Simulation summary

DFT (r2SCAN) run on Mn on the Ni site at the (110) twin boundary in MnP-type NiSi, substituting for Ni 2.7 Å from the boundary plane, one solute atom per 0.68 nm² (remark: not checked against measurements) finished: segregation energy relative to a substitutional site in bulk NiSi (negative = favorable segregation) = -0.01 eV